First-principles data

According to DFT-PBE, trigonal GaIn2AsSb2 in P3m1 has an energy of formation of -0.15 eV/atom.